Calculated properties

| Compound | Space group | Method | Enthalpy of formation [eV/atom] | measured |
|---|---|---|---|---|
| Hf₇O₈N₄ | P1̄ | GGA-PBE | -2.75 | - |
| LiI | C2/c | GGA-PBE | -1.21 | LiI (NaCl type, Fm-3m): formation enthalpy -271.1 kJ/mol (298 K) |
| CsLiWO₄ | F4̄3m | r2SCAN+rVV10 | -2.42 | - |
| BCN | R3m | GGA-PBE | -0.66 | - |
| HS2O4Cl3 | P-1 | r2SCAN+rVV10 | -0.81 | - |
| TaTc₂Al | Fm3̄m | r²SCAN | -0.47 | - |
| CaCdHf₂O₆ | Pmn2₁ | r2SCANh | -3.23 | - |
| CdTa2S4 | P3m1 | r2SCAN+rVV10 | -1.04 | - |
| MnOF | I4₁/a | r²SCAN | -2.41 | - |
| TlBiO₂ | I4̄m2 | GGA-PBEsol | -0.92 | - |
| Mn₂Be₄As₂Te₃ | I4̄m2 | r²SCAN | -0.38 | - |
| K4PbO4 | P-421c | r²SCAN | -1.38 | - |
| V₆NiSb | Pm3̄ | r²SCAN | -0.12 | - |
| SrBeH₄ | I4₁/amd | r²SCAN | -0.46 | - |
| Na₂O₂ | Immm | GGA-PBE | -1.05 | Na2O2 (P-62m): formation enthalpy -504.6 kJ/mol (298 K) |
| NaPt3TlPb | P63/mmc | r2SCAN+rVV10 | -0.21 | - |
| PtSiS | P2₁ | r2SCANh | -0.83 | - |
| Rb₂PtP₂ | Cmcm | r²SCAN | -0.65 | - |
| SbSBr₃Cl₆ | R3̄m | r2SCAN+D4 | -0.52 | - |
| Cs₄PdAu₄ | I4/mmm | GGA-PBE | -0.19 | - |
| Hf₂Ga₇ | P4/mmm | GGA-PBE | -0.31 | - |
| KFeF₄ | Cmc2₁ | r²SCAN | -2.82 | - |
| Ba₂SiTeS₃ | P2₁/m | HSEsol | -1.69 | - |
| BrCl | Cmcm | optB86b-vdW | -0.17 | - |